When electrons in BaTiF6 [R-3m] is calculated with HSE06 + spin-orbit coupling (remark: The electrons are so heavy that they may hop rather than move in bands, which the calculation assumes), the Seebeck coefficient at 900 K (doping 1e+18 per cm³) is -875 μV/K, the Seebeck coefficient at 900 K (doping 1e+19 per cm³) is -677 μV/K, the Seebeck coefficient at 900 K (doping 1e+20 per cm³) is -478 μV/K and the Seebeck coefficient at 900 K (doping 1e+21 per cm³) is -279 μV/K.

When free carriers (electrons) in WTe2 [#160] is calculated with r2SCAN + spin-orbit coupling (remark: The undoped crystal's own electrons and holes change the coefficient by 10 μV/K or more up to 10¹⁹ per cm³ at 900 K, and the second set's often at heavier doping and lower temperature too. Those values hang on the gap, and on giving electrons and holes the same relaxation time. r2SCAN usually makes a gap too narrow. HSE06 gives these bands a gap of 0.96 eV), the Seebeck coefficient at 900 K (doping 1e+18 per cm³) is -264 μV/K, the Seebeck coefficient at 900 K (doping 1e+19 per cm³) is -495 μV/K, the Seebeck coefficient at 900 K (doping 1e+20 per cm³) is -326 μV/K and the Seebeck coefficient at 900 K (doping 1e+21 per cm³) is -147 μV/K.

We ran HSE06 + spin-orbit coupling on free carriers (electrons) in BaH2 [#194] and found that its Seebeck coefficient at 900 K (doping 1e+18 per cm³) is -648 μV/K, its Seebeck coefficient at 900 K (doping 1e+19 per cm³) is -450 μV/K, its Seebeck coefficient at 900 K (doping 1e+20 per cm³) is -257 μV/K and its Seebeck coefficient at 900 K (doping 1e+21 per cm³) is -97 μV/K.

When positive charge carriers (holes) in Zr2TlC [#194] is calculated with r2SCAN + spin-orbit coupling (remark: The undoped crystal's own electrons and holes change the coefficient by 10 μV/K or more up to 10²¹ per cm³ at 300 K, up to 10²¹ at 600 K and up to 10²¹ at 900 K, and the second set's often at heavier doping and lower temperature too. Those values hang on the overlap, and on giving electrons and holes the same relaxation time. r2SCAN can close a real gap. HSE06 gives these bands no gap), the Seebeck coefficient at 900 K (doping 1e+18 per cm³) is 20 μV/K, the Seebeck coefficient at 900 K (doping 1e+19 per cm³) is 20 μV/K, the Seebeck coefficient at 900 K (doping 1e+20 per cm³) is 20 μV/K and the Seebeck coefficient at 900 K (doping 1e+21 per cm³) is 19 μV/K.

When free carriers (electrons) in BeZnSn2As4 [#121] is calculated with r2SCAN + spin-orbit coupling (remark: The undoped crystal's own electrons and holes change the coefficient by 10 μV/K or more up to 10¹⁸ per cm³ at 600 K and up to 10¹⁹ at 900 K, and the second set's often at heavier doping and lower temperature too. Those values hang on the gap, and on giving electrons and holes the same relaxation time. r2SCAN usually makes a gap too narrow. HSE06 gives these bands a gap of 0.73 eV), the Seebeck coefficient at 900 K (doping 1e+18 per cm³) is -207 μV/K, the Seebeck coefficient at 900 K (doping 1e+19 per cm³) is -266 μV/K and the Seebeck coefficient at 900 K (doping 1e+20 per cm³) is -135 μV/K.

We ran HSE06 + spin-orbit coupling on free carriers (electrons) in ZnTe [#181] and found that its Seebeck coefficient at 900 K (doping 1e+18 per cm³) is -540 μV/K, its Seebeck coefficient at 900 K (doping 1e+19 per cm³) is -346 μV/K and its Seebeck coefficient at 900 K (doping 1e+20 per cm³) is -177 μV/K.

When free carriers (electrons) in Li2W2O7 [#2] is calculated with HSE06 + spin-orbit coupling (remark: The electrons are so heavy that they may hop rather than move in bands, which the calculation assumes), the Seebeck coefficient at 900 K (doping 1e+18 per cm³) is -782 μV/K, the Seebeck coefficient at 900 K (doping 1e+19 per cm³) is -584 μV/K, the Seebeck coefficient at 900 K (doping 1e+20 per cm³) is -385 μV/K and the Seebeck coefficient at 900 K (doping 1e+21 per cm³) is -185 μV/K.

We ran HSE06 + spin-orbit coupling on free carriers (electrons) in tetragonal Lu2Ge2O7 and found that its Seebeck coefficient at 900 K (doping 1e+18 per cm³) is -524 μV/K, its Seebeck coefficient at 900 K (doping 1e+19 per cm³) is -327 μV/K and its Seebeck coefficient at 900 K (doping 1e+20 per cm³) is -149 μV/K.